Calculated properties

compound & system & theory & remark & result \\
\hline
breaking of the Si–P bond of cluster Si(OH)$_{3}$–PH$_{2}$ (model of phosphorus-doped Si) by HF$_{2}$⁻ ions in water & associative attack at 1 molar etchant, with 3 more water molecules included explicitly & PBE0-D3(BJ)/SMD//B3LYP-D4 & this method missed its lab check; the change with temperature is unreliable & log10 of the pseudo-first-order Eyring rate constant per bond in s⁻¹ at 80 °C and 1 mol/L etchant 3.6 \\
wet-etch step in which HF in water breaks the Al-As bond of the AlAs cluster model Al(OH)$_{2}$(H$_{2}$O)-AsH$_{2}$ & 1 M etchant, 3 more waters treated explicitly, bond from the metal to the incoming group forms first & LC-ωPBE-D3(BJ)/SMD//B3LYP-D4 & this method missed its lab check; the change with temperature is unreliable; the metal has fewer neighbors than in many solids, so may react far more easily than its film; the metal may hold too few waters; ωB97M-V's barriers on metals are below measured ones & log10 of the pseudo-first-order Eyring rate constant per bond in s⁻¹ at 80 °C and 1 mol/L etchant 6.1 \\
the aqueous cleavage of the Hf-O bond of HfF3-OSi(OH)3 (a cluster model of a silicate of Hf) by OH⁻ & 3 further explicit waters, etchant at 1 mol/L, hydrolysis & r2SCAN-D4/SMD//B3LYP-D4 & this method missed its lab check; the change with temperature is unreliable; the metal has fewer neighbors than in many solids, so may react far more easily than its film; the metal may hold too few waters; ωB97M-V's barriers on metals are below measured ones; forms with a further bridge, which can be much lower, were left out & log10 of the pseudo-first-order Eyring rate constant per bond in s⁻¹ at 80 °C and 1 mol/L etchant 6.0 \\
wet-etch step in which HF in water breaks the Si-O bond of the SiO$_{2}$ cluster model Si(OH)F$_{2}$-OSiH$_{3}$ & associative attack at 1 molar etchant, with 6 more water molecules included explicitly & PBE0-D3(BJ)/SMD//B3LYP-D4 & this method missed its lab check; the change with temperature is unreliable & log10 of the pseudo-first-order Eyring rate constant per bond in s⁻¹ at 80 °C and 1 mol/L etchant 5.2 \\
splitting of the silicon–fluorine bond of Si(SiH$_{3}$)$_{3}$–F (a cluster mimicking silicon etched with a halogen) by OH⁻ in water & associative attack at 1 molar etchant, with 6 more water molecules included explicitly & LC-ωPBE-D3(BJ)/SMD//B3LYP-D4 & this method missed its lab check; the change with temperature is unreliable & log10 of the pseudo-first-order Eyring rate constant per bond in s⁻¹ at 80 °C and 1 mol/L etchant 10.3 \\
B-N bond hydrolysis (aq) of the BN cluster model B(NH$_{2}$)$_{2}$-NHB(NH$_{2}$)$_{2}$ & 3 additional explicit water molecules, pure water, associative mechanism & LC-ωPBE-D3(BJ)/SMD//B3LYP-D4 & this method missed its lab check; the change with temperature is unreliable & log₁₀(k$_{TST}$/s⁻¹) per bond (pure H₂O, 80 °C) -2.8; log₁₀(k$_{TST}$/s⁻¹) per bond (pure H₂O, 160 °C) -1.5 \\
acidic Si–N hydrolysis (cluster: SiF$_{3}$-NHSi(CH$_{3}$)$_{3}$, model for: SiCN, etchant: aq. H$_{3}$O⁺) & associative attack at 1 molar etchant, with 3 more water molecules included explicitly & r2SCAN-D4/SMD//B3LYP-D4 & this method missed its lab check; the change with temperature is unreliable; probably too high, as the hydronium must stay beside the bond; ωB97M-V's Si-N barriers are far below those from measured etch rates & log10 of the pseudo-first-order Eyring rate constant per bond in s⁻¹ at 80 °C and 1 mol/L etchant 4.0; log10 of the pseudo-first-order Eyring rate constant per bond in s⁻¹ at 160 °C and 1 mol/L etchant 3.7 \\
the aqueous cleavage of the Si-O bond of SiF3-OAl(OH)2(H2O) (a cluster model of a silicate of Al) by acid hydrolysis with H3O⁺ & 3 further explicit waters, etchant at 1 mol/L, associative path & ωB97M-V/C-PCM//B3LYP-D4 & this method missed its lab check; the change with temperature is unreliable; the metal has fewer neighbors than in many solids, so may react far more easily than its film; the metal may hold too few waters; forms with a further bridge, which can be much lower, were left out & log10 of the pseudo-first-order Eyring rate constant per bond in s⁻¹ at 80 °C and 1 mol/L etchant 5.8; log10 of the pseudo-first-order Eyring rate constant per bond in s⁻¹ at 160 °C and 1 mol/L etchant 6.8 \\
the aqueous cleavage of the Si-N bond of Si(NHSiH3)(OH)2-NHSiH3 (a cluster model of silicon nitride) by OH⁻ with N(CH3)4⁺ & 3 further explicit waters, etchant at 1 mol/L, its parts already together, associative path & LC-ωPBE-D3(BJ)/SMD//B3LYP-D4 & this method missed its lab check; the change with temperature is unreliable; ωB97M-V's Si-N barriers are far below those from measured etch rates & log10(k$_{Eyring}$/s⁻¹) per bond at 80 °C with 1 mol/L pre-associated etchant 3.9 \\
the aqueous cleavage of the Si-O bond of Si-OH at a bridgehead of the cage Si(OSiH2O)3SiH (a cluster model of SiO2) by acid hydrolysis with H3O⁺ & 3 further explicit waters, etchant at 1 mol/L, associative path & r2SCAN-D4/SMD//B3LYP-D4 & this method missed its lab check; the change with temperature is unreliable; probably too high, as the hydronium must stay beside the bond & log10 of the pseudo-first-order Eyring rate constant per bond in s⁻¹ at 80 °C and 1 mol/L etchant -0.7; log10 of the pseudo-first-order Eyring rate constant per bond in s⁻¹ at 160 °C and 1 mol/L etchant -0.1 \\
Hf-O bond-breaking reaction in wet etching of Hf silicate by aqueous H$_{3}$PO$_{4}$ (cluster model HfF$_{3}$-OSi(OH)$_{3}$) & 1 M etchant, 3 more waters treated explicitly, bond from the metal to the incoming group forms first & ωB97M-V/C-PCM//B3LYP-D4 & this method missed its lab check; the change with temperature is unreliable; the metal has fewer neighbors than in many solids, so may react far more easily than its film; the metal may hold too few waters; ωB97M-V's barriers on metals are below measured ones; forms with a further bridge, which can be much lower, were left out & log10 of the pseudo-first-order Eyring rate constant per bond in s⁻¹ at 80 °C and 1 mol/L etchant 5.6; log10 of the pseudo-first-order Eyring rate constant per bond in s⁻¹ at 160 °C and 1 mol/L etchant 6.9 \\
acid hydrolysis of the Ge-Ge bond of GeH$_{2}$(OH)-GeH$_{3}$ with H$_{3}$O⁺ in aqueous solution (germanium cluster model) & explicit solvation by 3 extra waters, 1 molar etchant, direct channel, not via an adduct & PBE0-D3(BJ)/SMD//B3LYP-D4 & this method missed its lab check; the change with temperature is unreliable; probably too high, as the hydronium must stay beside the bond; ωB97M-V's barriers for Ge and SiGe are far above those from measured etch rates & log10 of the pseudo-first-order Eyring rate constant per bond in s⁻¹ at 80 °C and 1 mol/L etchant -14.9; log10 of the pseudo-first-order Eyring rate constant per bond in s⁻¹ at 160 °C and 1 mol/L etchant -11.5 \\